First-principles data

(10-10) MnCu4In surface (space group P63mc), 8.4 Å thin film | r2SCAN | workfunction 4.41 eV
Sc6SiTe5 (space group C2/m), (010) surface, 6.1 Å film | PBEsol | workfunction 3.45 eV